[PBEsol] ordered Hg₀.₂₅Zn₀.₇₅Se (space group #160): lowest optical phonon at the zone centre (negative if imaginary) = 23.83 cm⁻¹
[PET-OMat-S (machine-learned potential)] Cu₆IrRh (space group #123): lowest optical phonon at the zone centre (negative if imaginary) = 98.76 cm⁻¹